First-principles data

Compound, Space group, Theory, Result, expt.
Rb2Sc2ZrS6, "C2/m, no. 12", HSE06, theoretical least direct gap 3.09 eV; theoretical band gap with spin-orbit coupling 2.44 eV, -
CaCu3V4O12, R-3, r²SCAN+U, mean Bader charge (Ca) 1.60 e; mean Bader charge (Cu) 1.18 e; mean Bader charge (V) 2.23 e; mean Bader charge (O) -1.17 e, -
La2SiP, "Cmcm, no. 63", r²SCAN+rVV10, energy of formation -1.3 eV per atom, -
KV3O6(SeO3)2, "P6_3, no. 173", r²SCAN, theoretical band gap 2.9 eV, -
KAuS, "Cmcm, no. 63", HSE06, theoretical least direct gap 3.25 eV; theoretical band gap with spin-orbit coupling 2.83 eV; theoretical least direct gap with spin-orbit coupling 3.08 eV, -
AsTeCl, "P3m1, no. 156", HSE06, theoretical band gap 1.7 eV, -
GaSiTe, "R-3m, no. 166", HSE06, theoretical band gap 1.2 eV, -
AgAlTe2, I-42d, r²SCAN, r2SCAN gap without the coupling 1.75 eV, "band gap 2.27 eV (chalcopyrite, 300 K)"
CsAlTe3, "P2_1/c, no. 14", r²SCAN+rVV10, electron density of states mass 2.2 m_e; effective density of conduction states at 300 K 8.3e+19 per cm³; distance to the next conduction band 0.01 eV; hole mass 1.0 m_e; hole density of states mass 1.2 m_e; effective density of valence states at 300 K 3.2e+19 per cm³, -
GdOs3O9, "P2_1/m, no. 11", r²SCAN, theoretical least direct gap 0.35 eV; theoretical band gap with spin-orbit coupling 0.17 eV, -
MnAuAl2, "P4/mmm, no. 123", r²SCAN, volume 15 Å³ per atom, -
tricopper germanide (Cu3Ge), "Pm-3m, no. 221", r²SCAN, bulk modulus 144 GPa, -